CrCu2O4V (space group P2/m) by r2SCAN → largest atomic moment 2.39 μB, magnetisation 0.00 T, lead of parallel spins over the best other order -24 meV per magnetic atom